DFT results

H4MnAs3NS6 [R3] was studied in PBEsol+DMFT, where its largest screened d-shell local moment in the paramagnetic phase equals 4.810 μB and its highest instantaneous on-site magnetic moment of the d electrons equals 4.830 μB.